DFT results

When BaLaAgTe2S (#63) is calculated with r2SCAN + spin-orbit coupling, the thermoelectric power of the undoped crystal parallel to the a axis at 600 K is -49 μV/K, the thermoelectric power of the undoped crystal parallel to the a axis at 900 K is -98 μV/K, the undoped b-axis Seebeck coefficient at 600 K is 64 μV/K, the undoped b-axis Seebeck coefficient at 900 K is 34 μV/K, the Sc (undoped, 600 K) is -840 μV/K and the Sc (undoped, 900 K) is -508 μV/K.

When Cs3Bi (#225) is calculated with r2SCAN + spin-orbit coupling (remark: The undoped crystal's own electrons and holes change the coefficient by 10 μV/K or more up to 10¹⁸ per cm³ at 600 K and up to 10¹⁹ at 900 K, and the second set's often at heavier doping and lower temperature too. Those values, of which some even have their sign reversed, hang on the gap, and on giving electrons and holes the same relaxation time. r2SCAN usually makes a gap too narrow. HSE06 gives these bands a gap of 0.54 eV), the undoped Seebeck coefficient at 600 K is -309 μV/K and the undoped Seebeck coefficient at 900 K is -236 μV/K.

When WMo2Te4Se2 (#156) is calculated with HSE06 + spin-orbit coupling, the thermoelectric power of the undoped crystal parallel to the a axis at 600 K is -356 μV/K and the thermoelectric power of the undoped crystal parallel to the a axis at 900 K is -282 μV/K.

We ran r2SCAN + spin-orbit coupling on KNaMoO2F4 (#129) (remark: The holes are so heavy that they may hop rather than move in bands, which the calculation assumes) and found that its undoped Seebeck coefficient at 900 K is 309 μV/K.

We ran r2SCAN + spin-orbit coupling on Hg3SeS2 (#9) (remark: The undoped crystal's own electrons and holes change the coefficient by 10 μV/K or more up to 10¹⁹ per cm³ at 300 K, up to 10²⁰ at 600 K and up to 10²⁰ at 900 K, and the second set's often at heavier doping and lower temperature too. Those values, of which some even have their sign reversed, hang on the overlap, and on giving electrons and holes the same relaxation time. r2SCAN can close a real gap) and found that its intrinsic thermopower along the third most conductive direction at 300 K is -51 μV/K, its intrinsic thermopower along the third most conductive direction at 600 K is -41 μV/K and its intrinsic thermopower along the third most conductive direction at 900 K is -35 μV/K.

We ran r2SCAN + spin-orbit coupling on Ag5ScF8 (#5) (remark: The undoped crystal's own electrons and holes change the coefficient by 10 μV/K or more up to 10¹⁹ per cm³ at 900 K, and the second set's often at heavier doping and lower temperature too. Those values, of which some even have their sign reversed, hang on the gap, and on giving electrons and holes the same relaxation time. r2SCAN usually makes a gap too narrow. HSE06 gives these bands a gap of 2.71 eV; The holes are so heavy that they may hop rather than move in bands, which the calculation assumes) and found that its undoped Seebeck coefficient at 900 K is -710 μV/K.

We ran HSE06 + spin-orbit coupling on Te2Se (R3m) and found that its undoped Seebeck coefficient at 300 K is -142 μV/K, its undoped Seebeck coefficient at 600 K is -45 μV/K and its undoped Seebeck coefficient at 900 K is -34 μV/K.

We ran r2SCAN + spin-orbit coupling on MnP4 (Cc) (remark: The undoped crystal's own electrons and holes change the coefficient by 10 μV/K or more up to 10¹⁸ per cm³ at 600 K and up to 10¹⁹ at 900 K, and the second set's often at heavier doping and lower temperature too. Those values hang on the gap, and on giving electrons and holes the same relaxation time. r2SCAN usually makes a gap too narrow. HSE06 gives these bands a gap of 1.70 eV) and found that its intrinsic Seebeck coefficient along the direction of highest electrical conductivity at 600 K is 512 μV/K, its intrinsic Seebeck coefficient along the direction of highest electrical conductivity at 900 K is 380 μV/K, its undoped Seebeck coefficient along the second-best conducting direction at 600 K is 185 μV/K, its undoped Seebeck coefficient along the second-best conducting direction at 900 K is 114 μV/K, its intrinsic thermopower along the third most conductive direction at 600 K is -316 μV/K and its intrinsic thermopower along the third most conductive direction at 900 K is -210 μV/K.

We ran r2SCAN + spin-orbit coupling on SrMgBiF (#129) (remark: The undoped crystal's own electrons and holes change the coefficient by 10 μV/K or more up to 10¹⁸ per cm³ at 900 K, and the second set's often at heavier doping and lower temperature too. Those values hang on the gap, and on giving electrons and holes the same relaxation time. r2SCAN usually makes a gap too narrow. HSE06 gives these bands a gap of 0.78 eV) and found that its undoped Seebeck coefficient at 600 K is -107 μV/K and its undoped Seebeck coefficient at 900 K is -77 μV/K.

We ran r2SCAN + spin-orbit coupling on C20H12FeN8Pt (#2) and found that its intrinsic Seebeck coefficient along the direction of highest electrical conductivity at 900 K is 831 μV/K, its undoped Seebeck coefficient along the second-best conducting direction at 900 K is 892 μV/K and its intrinsic thermopower along the third most conductive direction at 900 K is 94 μV/K.

We ran r2SCAN + spin-orbit coupling on Zr2SeS3 (C2/m) (remark: The undoped crystal's own electrons and holes change the coefficient by 10 μV/K or more up to 10¹⁹ per cm³ at 900 K, and the second set's often at heavier doping and lower temperature too. Those values hang on the gap, and on giving electrons and holes the same relaxation time. r2SCAN usually makes a gap too narrow. HSE06 gives these bands a gap of 1.26 eV) and found that its undoped Seebeck coefficient at 600 K is -192 μV/K and its undoped Seebeck coefficient at 900 K is -163 μV/K.

We ran r2SCAN + spin-orbit coupling on Na3As (#194) (remark: The undoped crystal's own electrons and holes change the coefficient by 10 μV/K or more up to 10¹⁸ per cm³ at 600 K and up to 10¹⁹ at 900 K, and the second set's often at heavier doping and lower temperature too. Those values, of which some even have their sign reversed, hang on the gap, and on giving electrons and holes the same relaxation time. r2SCAN usually makes a gap too narrow. HSE06 gives these bands a gap of 0.66 eV) and found that its undoped Seebeck coefficient at 600 K is -441 μV/K and its undoped Seebeck coefficient at 900 K is -288 μV/K.

When CuRhSnS4 (#74) is calculated with r2SCAN + spin-orbit coupling (remark: The undoped crystal's own electrons and holes change the coefficient by 10 μV/K or more up to 10¹⁸ per cm³ at 600 K and up to 10¹⁹ at 900 K, and the second set's often at heavier doping and lower temperature too. Those values, of which some even have their sign reversed, hang on the gap, and on giving electrons and holes the same relaxation time. r2SCAN usually makes a gap too narrow. HSE06 gives these bands a gap of 1.55 eV), the thermoelectric power of the undoped crystal parallel to the a axis at 600 K is -160 μV/K, the thermoelectric power of the undoped crystal parallel to the a axis at 900 K is -232 μV/K, the undoped b-axis Seebeck coefficient at 600 K is -637 μV/K, the undoped b-axis Seebeck coefficient at 900 K is -469 μV/K, the Sc (undoped, 600 K) is -504 μV/K and the Sc (undoped, 900 K) is -384 μV/K.

We ran r2SCAN + spin-orbit coupling on Li2BaSi (Pmmn) (remark: The undoped crystal's own electrons and holes change the coefficient by 10 μV/K or more up to 10²⁰ per cm³ at 300 K, up to 10²⁰ at 600 K and up to 10²⁰ at 900 K, and the second set's often at heavier doping and lower temperature too. Those values hang on the overlap, and on giving electrons and holes the same relaxation time. r2SCAN can close a real gap. HSE06 gives these bands no gap) and found that its thermoelectric power of the undoped crystal parallel to the a axis at 300 K is 49 μV/K, its thermoelectric power of the undoped crystal parallel to the a axis at 600 K is 65 μV/K, its thermoelectric power of the undoped crystal parallel to the a axis at 900 K is 65 μV/K, its undoped b-axis Seebeck coefficient at 300 K is 50 μV/K, its undoped b-axis Seebeck coefficient at 600 K is 61 μV/K and its undoped b-axis Seebeck coefficient at 900 K is 57 μV/K.

When α-Na2UO4 is calculated with r2SCAN + spin-orbit coupling, the thermoelectric power of the undoped crystal parallel to the a axis at 900 K is 934 μV/K, the undoped b-axis Seebeck coefficient at 900 K is 1090 μV/K and the Sc (undoped, 900 K) is 306 μV/K.

When Ca3ZnON2 (#123) is calculated with HSE06 + spin-orbit coupling, the thermoelectric power of the undoped crystal parallel to the a axis at 900 K is 32 μV/K and the Sc (undoped, 900 K) is -71 μV/K.